compound; case; method; remark; initial-state contribution to the Te 3d core-level shift relative to substitutional Te on the Si site in charge state +2 [eV]
silicon; Te at a substitutional site, charge 0, atom: Te with 4 Si at 2.64 to 2.68 Å, part of the defect; r²SCAN ΔSCF; "such values missed their lab check, which had only other elements; one k-point can split like atoms by about 0.3 eV"; -1.06